Calculated properties

| crystal | system | method | Ti 3d component of the MO hosting the attached electron after geometry relaxation of the anion [%] | Cl 3p component of the MO hosting the attached electron after geometry relaxation of the anion [%] | fraction of the excess-electron orbital not spanned by the occupied free-atom shells at the anion equilibrium geometry [%] | root-mean-square radius of the excess electron's orbital at the optimized anion geometry [Å] |
|---|---|---|---|---|---|---|
| gaseous TiCl3(dmp) | name: trichloro(3-dimethylaminopropyl)titanium | ωB97M-V//ωB97X-D3(BJ) | 80 | 12 | 7 | 1.3 |